Simulation summary

Within DFT (PBEsol), interstitial Cu at the Σ5 (210)[001] symmetric tilt grain boundary in rock-salt TiN (one solute atom per 0.80 nm²) (remark: not checked against measurements) is found to have a ground-state-site segregation energy from an interstitial site in bulk TiN (negative if energetically favourable) of -6.97 eV.